Formula	Symmetry	Functional	Debye temperature from elastic wave velocities [K]
Ag1 In1 Zr1	#194	HSE06	309.4
Li2 Rb1 Sb2 Sc1	#164	PBEsol	245.4